{"compound": "Au2CoCu", "space_group": "C2/m", "system": "biaxially strained by +1% in the (100) plane", "method": "PBEsol", "longest Cu bond length in the first coordination shell [Å]": 2.834, "strain along the (100) plane normal [%]": -0.912}
{"compound": "ordered W0.5Mo0.5SeTe", "space_group": "P-6m2", "method": "PBE", "remark": "doubtful: it includes the strain energy of another functional's geometry", "E_form [eV atom⁻¹]": -0.28}
{"compound": "NiBi2", "space_group": "C2/m", "method": "PBEsol", "density of states N(E) averaged over approximately EF ± 0.2 eV [states/eV per atom]": 0.495}
{"compound": "ordered Ca0.5Sr0.5Ti0.5Zr0.5O3", "space_group": "F-43m", "method": "PBEsol", "average volume per atom [Å^3/atom]": 12.7}